Simulation summary

Within transition-state theory on optB88-vdW//r²SCAN+rVV10, the reaction O-H* + HfCl4 → O-HfCl3* + HCl at a full inhibitor layer of 1,2-ethanedithiol (bound by ethanedithiol + OH* → C2H5S2* + H2O; 3.3 per nm²), less one molecule per cell, on OH-terminated amorphous HfO2 (6.7 OH nm⁻²) (1.19 nm² cell, gas at 10 Pa) (remark: not checked against measurements; an unconfirmed saddle; one patch of a glass that a learned potential made; with estimated vibrations) is found to have an Arrhenius activation energy referenced to the adsorbed state at 250 °C of 0.89 eV, a log10 of the first-order rate constant for reaction of the adsorbed species, in s⁻¹, at 250 °C of 4.5 and a log10 of the reaction probability per impingement at T = 250 °C of -0.4.